Computed values

We ran RPBE//rev-vdW-DF2 on H2 adsorbed on Mo(321) precovered with 7.2 Cl per nm² (1.11 nm² cell) (remark: a rough estimate, and no saddle) and found that its E_pen through the adlayer (relative to the gas phase) is 0.63 eV.
When H2/Ru(10-15) with 2.4 preadsorbed C6H5C2H5 per nm² (1.69 nm² cell, PhEt: ethylbenzene) is calculated with RPBE//rev-vdW-DF2 (remark: a rough estimate, and no saddle), the E_pen through the adlayer (relative to the gas phase) is 0.52 eV.
When Si2H6/Si-terminated NbSi2(10-12) with an Cl precoverage of 9.1 nm⁻² (slab area 1.53 × 10⁻¹⁴ cm² per cell) is calculated with RPBE//rev-vdW-DF2 (remark: the layer has a lower arrangement that the search missed; the search may have missed a lower arrangement of the layer; may include a further rebuilding of the surface; a rough estimate, and no saddle), the E_pen through the adlayer (relative to the gas phase) is 2.74 eV.
We ran RPBE//rev-vdW-DF2 on the WO2Cl2 adsorbate on a tetragonal WSi2(112) slab with Si termination and a pre-existing I adlayer of 5.6 atoms nm⁻² (slab area 1.24 × 10⁻¹⁴ cm² per cell) (remark: may include a further rebuilding of the surface; a rough estimate, and no saddle; the path's top lies elsewhere) and found that its E_pen through the adlayer (relative to the gas phase) is 3.08 eV.
When Al(N(CH3)2)3 adsorbed on Al-terminated θ-CuAl2(001) precovered with 3.8 N(CH3)2 per nm² (slab area 1.83 × 10⁻¹⁴ cm² per cell) is calculated with rev-vdW-DF2 (remark: a rough estimate, and no saddle), the E_pen through the adlayer (relative to the gas phase) is 0.36 eV.
We ran rev-vdW-DF2 on SiH3Cl/Si-terminated TaSi2(10-12) with an I precoverage of 6.5 nm⁻² (slab area 1.53 × 10⁻¹⁴ cm² per cell) (remark: a rough estimate, and no saddle; the path's top lies elsewhere) and found that its E_pen through the adlayer (relative to the gas phase) is 1.27 eV.